Calculated properties

| formula | symmetry | system | functional | remark | result |
|---|---|---|---|---|---|
| ScPt₃Al₂ | P6₃/mmc, no. 194 | neutral Sc vacancy, periodic cell with 48 atoms | r2SCAN+rVV10 | - | density of states within about 0.4 eV of the Fermi level 0.289 states/eV per atom |
| MgNiSi | P4/nmm, no. 129 | - | HSE12s | - | density of states within about 0.4 eV of the Fermi level 0.370 states/eV per atom |
| ordered Hf₀.₅Ti₁.₅NbC₃ | C2/m, no. 12 | substitutional B impurity at the C site (site 2 of 2), 1 out of 18 | OFR2 | - | density of states within about 0.4 eV of the Fermi level 0.267 states/eV per atom |
| SrCa₂YPd | P2/m, no. 10 | substitutional Au impurity at the Pd site, 1 out of 6 | hybrid DFT (HSE06) | - | density of states within about 0.4 eV of the Fermi level 0.772 states/eV per atom |
| Zr₂TiNbN₄ | P4mm, no. 99 | neutral Ti vacancy, periodic cell with 32 atoms | rMS-RPBEl | - | density of states within about 0.4 eV of the Fermi level 0.364 states/eV per atom |
| Pd10AgAu | P4/mmm | - | DFT (r2SCAN) | - | density of states within about 0.4 eV of the Fermi level 1.363 states/eV per atom; energy of mixing from Pd5Au and Pd5Ag in the P4/mmm structure -5.348 meV/atom |
| ordered NbRhAs₀.₂₅P₀.₇₅ | Pm, no. 6 | - | DFT (PBEsol) | - | density of states within about 0.4 eV of the Fermi level 0.640 states/eV per atom; shear modulus (Hill average) 91.40 GPa; Young's modulus (Hill average) 244.2 GPa; highest zone-centre vibration of the computed cell 401.0 cm⁻¹; energy of mixing from NbRhP and NbRhAs in the Pnma structure 2.219 meV/atom; Poisson's ratio (Hill average) 0.336 |
| Zr₅ZnSb₃ | P6₃/mcm, no. 193 | - | rMS-RPBEl | - | density of states within about 0.4 eV of the Fermi level 0.505 states/eV per atom |
| MgPb₂Sn₂S₅ | R3m, no. 160 | substitutional P impurity at the S site (site 3 of 5), 1 out of 15 | DFT (PBEsol) | - | density of states within about 0.4 eV of the Fermi level 0.223 states/eV per atom |
| AgSn₂Sb | R3̄m, no. 166 | substitutional Bi impurity at the Sn site, 1 out of 14 | DFT (PBEsol) | - | density of states within about 0.4 eV of the Fermi level 0.447 states/eV per atom |
| WRu2Al | Fm-3m | neutral Ru vacancy, 32-atom cell | AM05 | - | density of states within about 0.4 eV of the Fermi level 0.885 states/eV per atom |
| LaY3Te4 | Cmmm | neutral Te vacancy (next to 1 La and 5 Y), 48-atom cell | r2SCAN+rVV10 | - | density of states within about 0.4 eV of the Fermi level 0.603 states/eV per atom |
| Ru₃Ir₂Cu₂Al₃ | P1̄, no. 2 | - | DFT (r2SCAN) | - | density of states within about 0.4 eV of the Fermi level 0.848 states/eV per atom |
| Pt₃Ni₅Ge₅Si₃ | Cm, no. 8 | neutral Ni-on-Ge antisite (site 2 of 4), periodic cell with 32 atoms | DFT (r2SCAN) | doubtful: the average over energy may be far from the value at the Fermi level itself, and can even change the other way | density of states within about 0.4 eV of the Fermi level 0.403 states/eV per atom |
| BaZnSn2 | C2/c | Cu substituting for Zn, 1 in 8 | DFT (PBEsol) | - | density of states within about 0.4 eV of the Fermi level 0.309 states/eV per atom |
| ordered Sr₁.₇₅Ca₀.₂₅Sb₀.₅As₀.₅ | C2, no. 5 | middle impurity pair | DFT (PBEsol) | - | density of states within about 0.4 eV of the Fermi level 0.537 states/eV per atom; interaction energy of the pair (negative for attraction) -0.011 eV |
| Sc5GeS5 | C2/m | Cl substituting for S (site 2 of 3), 1 in 20 | DFT (r2SCAN) | - | density of states within about 0.4 eV of the Fermi level 0.250 states/eV per atom |
| Ru3Co3Rh2 | Pmm2 | - | DFT (PBEsol) | - | density of states within about 0.4 eV of the Fermi level 1.271 states/eV per atom; spin polarisation near the Fermi level 1.66 %; largest spin moment on one atom 1.294 μB; energy of mixing from Ru3Rh5 and Ru3Co5 in the Pmm2 structure 10.82 meV/atom |
| A15 Nb₃Si | - | substitutional Li impurity at the Nb site, 1 out of 24 | vdW-DF3-opt1 | - | density of states within about 0.4 eV of the Fermi level 0.936 states/eV per atom |
| Ca₃Au₈Si₃ | P1̄, no. 2 | neutral Si vacancy (5-fold site), periodic cell with 28 atoms | hybrid DFT (HSE06) | - | density of states within about 0.4 eV of the Fermi level 0.282 states/eV per atom |
| NbRuCoAl | P4mm | neutral Co-on-Ru antisite (next to 4 Al, 1 Co, 4 Nb and 5 Ru), 48-atom cell | DFT (r2SCAN) | not the ground state | density of states within about 0.4 eV of the Fermi level 0.475 states/eV per atom; spin polarisation near the Fermi level 38.08 %; net spin moment of the cell 15.09 μB; largest spin moment on one atom 1.711 μB |
| In₂Se | P6₃/mmc, no. 194 | - | AM05 | - | density of states within about 0.4 eV of the Fermi level 0.303 states/eV per atom |
| L12 CrPt₃ | Pm3̄m, no. 221 | substitutional Cu impurity at the Cr site, 1 out of 8 | SCAN+rVV10 | - | density of states within about 0.4 eV of the Fermi level 1.003 states/eV per atom; spin polarisation near the Fermi level 45.99 %; largest spin moment on one atom 3.125 μB |
| LaAg₂Si₂ | I4/mmm, no. 139 | substitutional Al impurity at the Si site, 1 out of 10 | r2SCAN+SOC | - | density of states within about 0.4 eV of the Fermi level 0.275 states/eV per atom |
| V₃AsN | Cmcm, no. 63 | substitutional O impurity at the N site, 1 out of 6 | hybrid DFT (HSE06) | - | density of states within about 0.4 eV of the Fermi level 0.481 states/eV per atom |
| Ca2ScPt4Si3 | C222 | neutral Ca vacancy, 30-atom cell | hybrid DFT (HSE06) | doubtful: the average over energy may be far from the value at the Fermi level itself, and can even change the other way | density of states within about 0.4 eV of the Fermi level 0.427 states/eV per atom |
| TaMo₄ | I4/mmm, no. 139 | substitutional W impurity at the Mo site (8-fold site), 1 out of 20 | BEEF-vdW | - | density of states within about 0.4 eV of the Fermi level 0.496 states/eV per atom |
| EuAu₂Ge₂ | I4/mmm, no. 139 | neutral Ge vacancy, periodic cell with 25 atoms | DFT (PBEsol) | - | density of states within about 0.4 eV of the Fermi level 1.690 states/eV per atom; spin polarisation near the Fermi level 76.97 %; net spin moment of the cell 34.35 μB; largest spin moment on one atom 6.774 μB |
| WC-type TaN | - | substitutional Sc impurity at the Ta site, 1 out of 18 | hybrid DFT (HSE06) | - | density of states within about 0.4 eV of the Fermi level 0.211 states/eV per atom |
| HfPd9Sn2 | P4/mmm | neutral Pd vacancy (site 3 of 4), 24-atom cell | DFT (PBEsol) | - | density of states within about 0.4 eV of the Fermi level 0.266 states/eV per atom |
| Sc₃Co₂In₄ | P6̄, no. 174 | substitutional Fe impurity at the Co site (6-fold site), 1 out of 6 | r2SCAN+rVV10 | - | density of states within about 0.4 eV of the Fermi level 0.558 states/eV per atom; spin polarisation near the Fermi level -26.65 %; net spin moment of the cell 4.091 μB; largest spin moment on one atom 2.644 μB |
| K₂TaSnO₆ | Fm3̄m, no. 225 | substitutional Ge impurity at the Sn site, 1 out of 4 | HISS | - | density of states within about 0.4 eV of the Fermi level 0.386 states/eV per atom |